Calculated properties

Formula; System; Theory; Remark; (0/−1) thermodynamic transition level below the conduction band edge [eV]; (−1/−2) thermodynamic transition level below the conduction band edge [eV]; (0/−1) thermodynamic transition level above the valence band edge [eV]; (−1/−2) thermodynamic transition level above the valence band edge [eV]
interstitial O in amorphous InGaZnO4 of low density (4.75 g/cm³); at a site where it rests at charge 0 as a peroxide ion, with O bonded to Ga at 1.90 Å, Ga at 1.95 Å, and O bonded to Zn at 2.07 Å, In at 2.33 Å; DD-PBE0; "a learned potential made the glass; not checked against measurements, and a related check on crystals missed; a single hole may be bound too weakly; one site in one model"; 1.57; 1.82; 2.70; 2.45